Calculated properties

Au7Cu2 (space group P-62m), neutral Au vacancy (11-fold site), 27-atom cell, Au-rich by PET-OMat-S (machine-learned potential) → E_f 0.3 eV
CaRhSb2 (space group P4/nmm), (100) surface, 10.8 Å film by LDA (remark: doubtful: it includes the strain energy of another functional's geometry) → surface formation energy 0.9 J/m^2
Al5NbNi4 (space group P4/mmm), (101) slab, film thickness 8.4 Å by HISS+SOC (remark: doubtful: it includes the strain energy of another functional's geometry) → surface formation energy 2.5 J/m^2
ordered KTe0.5Se1.5 (space group P21/c), As(Se) (site 3 of 3), 1/12 substitution by HSE06 → calculated maximum gap around the Fermi energy 0.592 eV, calculated E_gap (HOMO-LUMO) 0.000 eV
AuLiP2 (space group Cc), Cu(Au), 1/10 substitution by PBEsol → substitution energy E_sub 0.6 eV
AgCuSnTe3 (space group P21/m), Vac(Cu)[0], 24-atom simulation cell, with respect to the elemental phases by BEEF-vdW (remark: doubtful: it includes the strain energy of another functional's geometry) → E_f 0.3 eV
PdPtSi2Zr (space group I-4m2) by r2SCAN → atomic volume 16 Å³/atom
ordered GaAlTe2.5Se0.5 (space group P1) by mBJ → calculated band gap 1.3 eV
HfO8Ti2V (space group Cm), Va(O)[0] (site 3 of 8), supercell of 36 atoms by HSE06 → calculated maximum gap around the Fermi energy 2.080 eV, calculated E_gap (HOMO-LUMO) 2.080 eV, net μ_spin per cell 5 μ_B, maximum site-projected spin moment 1.517 μ_B
Ge2LaPd (space group Cmcm) by optB88-vdW (remark: doubtful: it includes the strain energy of another functional's geometry) → formation energy -0.8 eV/atom
CrB-type vanadium monoboride by PBEsol → electronic density of states near the Fermi level (within about 0.2 eV) 0.298 states/eV per atom, avg. Fermi velocity v_F 4.051 10⁵ m/s
ordered Ba0.5Sr0.5Al2O4 (space group P-31m), Sr(i)[0], 42-atom simulation cell, with respect to the elemental phases by r2SCAN → E_f 5.4 eV
In5AsSb4 (space group I-4), (100) surface, 10.2 Å film by HISS+SOC (remark: doubtful: the cells may differ in a second way, such as a distortion that only some of them made, so their differences needn't come from the stated change) → calculated band gap 1.3 eV
Zr4InGeN2 (space group P-6m2), neutral N vacancy, 32-atom cell by PBEsol → electronic density of states near the Fermi level (within about 0.4 eV) 0.500 states/eV per atom
Ag2Ba2S2Se (space group C2/m) by r2SCAN → calculated band gap 1.4 eV
HfMoNiTi (space group P4mm), (110) slab, film thickness 9.0 Å by HISS+SOC → electronic density of states near the Fermi level (within about 0.2 eV) 0.587 states/eV per atom
Ag2GeS4Sr (space group I222), (001) slab, film thickness 7.6 Å by HSE06 → calculated minimum vertical band gap 2.632 eV
AgCuHf2 (space group P4mm) by LDA → electronic density of states near the Fermi level (within about 0.4 eV) 0.522 states/eV per atom
Cl5Cs2MoO (space group I4mm), (100) slab, film thickness 14.3 Å by r2SCAN+D3(BJ) (remark: doubtful: it includes the strain energy of another functional's geometry) → surface formation energy 0.2 J/m^2
ordered Hf2Sn0.5Ge0.5 (space group P4/mcc) by TM → electronic density of states near the Fermi level (within about 0.4 eV) 0.482 states/eV per atom
Sr3Al2P4 (space group C2/c), Ge substituting for P (site 1 of 2), 1 in 16 by r2SCAN+D3(BJ)-ATM → net μ_spin per cell 1 μ_B, maximum site-projected spin moment 0.261 μ_B
CGaTi2 MAX phase (space group P63/mmc), (10-10) slab, film thickness 10.5 Å by SevenNet-l3i5 (machine-learned potential) → surface formation energy 2.1 J/m^2
MgZrN2 (space group I41/amd), (101) surface, 8.0 Å film by LDA → ionisation energy 4.6 eV
CaCoGa4 (space group Pmma), (001) slab, film thickness 6.8 Å by HSE06 → WF 3.2 eV
MgAgAs-type GePtTi, Zr(Pt), 1/8 substitution by rSCAN → net μ_spin per cell 4 μ_B, maximum site-projected spin moment 0.674 μ_B
BaNiGe (space group Cmce), (001) surface, 3.9 Å film by optPBE-vdW (remark: doubtful: it includes the strain energy of another functional's geometry) → surface formation energy 0.9 J/m^2
Mg4ZrZn5 (space group P4/mmm), (110) surface, 9.1 Å film by HSE06 → calculated band gap 0.0 eV
C4NbTa2V (space group R-3m), (11-20) slab, film thickness 4.6 Å by r2SCAN → surface formation energy 3.5 J/m^2
AgAlSr2 (space group P21/m) by LDA (remark: doubtful: it includes the strain energy of another functional's geometry) → formation energy -0.2 eV/atom
Ba2Lu4O9Sr (space group R32) by BEEF-vdW → directionally averaged hole effective mass (harmonic mean) 1.026 m₀
GeSi3 (space group P-4m2), Co substituting for Si (site 3 of 4), 1 in 24 by HSE06 → calculated E_gap (HOMO-LUMO) 0.000 eV, net μ_spin per cell 1 μ_B, maximum site-projected spin moment 1.506 μ_B
MgY2SiO6 (space group R-3), neutral Mg vacancy, 40-atom cell by RS-DDH → calculated maximum gap around the Fermi energy 6.436 eV, calculated E_gap (HOMO-LUMO) 0.997 eV, net μ_spin per cell 2 μ_B, maximum site-projected spin moment 0.282 μ_B